DFT results

crystal & space group & system & functional & remark & result & experimental value \\
\hline
Sc$_{2}$InAlN$_{4}$ & P4mm, no. 99 & Ca atom occupying a Sc lattice site (CaSc) (site 2 of 2), 1-in-8 replacement & r2SCAN & - & computed largest spacing between adjacent energy levels near the Fermi level 1.065 eV; computed energy separation between the highest filled and lowest empty states 0.000 eV & - \\
K2BeO2 & P21/c & N substituting for O (next to 1 Be), 1 in 16 & HSE06 & doubtful & computed largest spacing between adjacent energy levels near the Fermi level 2.870 eV & - \\
ilmenite CdSnO$_{3}$ & - & - & DD-r2SCANH & - & computed largest spacing between adjacent energy levels near the Fermi level 3.696 eV; computed energy separation between the highest filled and lowest empty states 3.696 eV & band gap = 3.07 eV (ilmenite) \\
CsKCdPb & Ama2 & Ga substituting for Pb, 1 in 8 & HISS & doubtful & computed largest spacing between adjacent energy levels near the Fermi level 0.481 eV; computed energy separation between the highest filled and lowest empty states 0.481 eV & - \\
Ca$_{2}$Mn$_{2}$O$_{2}$SSe & P1, no. 1 & Cu atom occupying a Mn lattice site (CuMn) (9-fold site), 1-in-8 replacement & HSE06 & - & computed largest spacing between adjacent energy levels near the Fermi level 1.669 eV; computed energy separation between the highest filled and lowest empty states 1.370 eV; net spin magnetisation per cell 4 Bohr magnetons; maximum site-projected spin moment 4.098 Bohr magnetons & - \\
RbSbO2 & C2/c & - & r2SCAN+D4 & - & computed largest spacing between adjacent energy levels near the Fermi level 2.521 eV; computed energy separation between the highest filled and lowest empty states 2.521 eV & - \\
Na$_{2}$Al$_{2}$SSe$_{3}$ & C2, no. 5 & neutral vacant Se site (VSe) (site 2 of 2), 48-site supercell & LDA & - & computed largest spacing between adjacent energy levels near the Fermi level 2.260 eV; computed energy separation between the highest filled and lowest empty states 2.260 eV & - \\
OII-HfO$_{2}$ & - & Gd atom occupying a Hf lattice site (GdHf), 1-in-8 replacement & PBEsol & - & computed largest spacing between adjacent energy levels near the Fermi level 3.254 eV; computed energy separation between the highest filled and lowest empty states 0.000 eV & undoped HfO2 (monoclinic, P21/c): band gap = 5.8 eV \\
SiSSe & C2/m, no. 12 & As atom occupying a S lattice site (AsS), with 25% arsenic & rVV10 & doubtful & computed largest spacing between adjacent energy levels near the Fermi level 0.692 eV & - \\
ThOHCl & R$\bar{3}$m, no. 166 & neutral vacant Cl site (VCl), 32-site supercell & HSE06+D3(BJ) & - & computed largest spacing between adjacent energy levels near the Fermi level 3.783 eV; computed energy separation between the highest filled and lowest empty states 1.076 eV; net spin magnetisation per cell 1 Bohr magnetons; maximum site-projected spin moment 0.046 Bohr magnetons & - \\
stannite Cu$_{2}$HgGeS$_{4}$ & - & Pt atom occupying a Hg lattice site (PtHg), 1-in-4 replacement & HSE06 & - & computed largest spacing between adjacent energy levels near the Fermi level 0.503 eV; computed energy separation between the highest filled and lowest empty states 0.503 eV & undoped Cu2HgGeS4 (high-temperature orthorhombic, Pmn21): band gap = 1.6 eV \\
davemaoite (CaSiO$_{3}$) & Pm$\bar{3}$m, no. 221 & W atom occupying a Si lattice site (WSi), 1-in-8 replacement & HSE06 & - & computed largest spacing between adjacent energy levels near the Fermi level 2.685 eV; computed energy separation between the highest filled and lowest empty states 1.531 eV; net spin magnetisation per cell 2 Bohr magnetons & - \\
K2SiP2 & Ibam & Ge substituting for Si, 1 in 6 & DD-PBE0 & - & computed largest spacing between adjacent energy levels near the Fermi level 2.333 eV; computed energy separation between the highest filled and lowest empty states 2.333 eV & - \\
BiSb5Te9 & P3m1 & neutral Te vacancy (site 9 of 9), 45-atom cell & TASK & - & computed largest spacing between adjacent energy levels near the Fermi level 0.694 eV; computed energy separation between the highest filled and lowest empty states 0.694 eV & - \\
ordered Hf$_{0.75}$Ti$_{0.25}$Se$_{2}$ & R$\bar{3}$m, no. 166 & neutral O in an interstitial position (O$_\text{i}$), 24-site supercell & r2SCAN+D3(BJ) & - & computed largest spacing between adjacent energy levels near the Fermi level 0.336 eV; computed energy separation between the highest filled and lowest empty states 0.336 eV & - \\
8H-SiC & - & - & MS1 & - & computed largest spacing between adjacent energy levels near the Fermi level 2.188 eV; computed energy separation between the highest filled and lowest empty states 2.188 eV & band gap = 2.86 eV (8H, indirect, exciton gap) \\
TiAl2Cl8 & C2/c & - & HSE06+D3(BJ) & doubtful & computed largest spacing between adjacent energy levels near the Fermi level 2.931 eV & - \\
Rb2SiAs2 & Ibam & neutral Si vacancy, 30-atom cell & B3LYP & - & computed largest spacing between adjacent energy levels near the Fermi level 1.367 eV; computed energy separation between the highest filled and lowest empty states 1.367 eV & - \\
NaLiBe$_{2}$P$_{2}$ & P$\bar{3}$m1, no. 164 & - & HSE06 & - & computed largest spacing between adjacent energy levels near the Fermi level 2.253 eV; computed energy separation between the highest filled and lowest empty states 2.253 eV & - \\
Pb$_{4}$Zr$_{3}$TiO$_{12}$ & Cm, no. 8 & S atom occupying an O lattice site (SO) (site 2 of 7), with 8.33% sulfur & r2SCAN+rVV10 & - & computed largest spacing between adjacent energy levels near the Fermi level 2.576 eV; computed energy separation between the highest filled and lowest empty states 2.576 eV & - \\
Mg$_{2}$AgInS$_{4}$ & Cm, no. 8 & - & DD-r2SCANH & - & computed largest spacing between adjacent energy levels near the Fermi level 2.335 eV; computed energy separation between the highest filled and lowest empty states 2.335 eV & - \\
ScOF & Fddd, no. 70 & Mg atom occupying a Sc lattice site (MgSc), 1-in-8 replacement & r2SCAN+D3(BJ) & - & computed largest spacing between adjacent energy levels near the Fermi level 4.930 eV; computed energy separation between the highest filled and lowest empty states 0.000 eV & - \\
SnGeSi$_{4}$ & I$\bar{4}$m2, no. 119 & - & LDA & - & computed largest spacing between adjacent energy levels near the Fermi level 0.208 eV; computed energy separation between the highest filled and lowest empty states 0.208 eV & - \\
MnSnF$_{6}$ & P$\bar{1}$, no. 2 & Fe atom occupying a Mn lattice site (FeMn), 1-in-4 replacement & HSE06 & - & computed largest spacing between adjacent energy levels near the Fermi level 2.625 eV; computed energy separation between the highest filled and lowest empty states 2.625 eV; net spin magnetisation per cell 1 Bohr magnetons; maximum site-projected spin moment 4.476 Bohr magnetons & - \\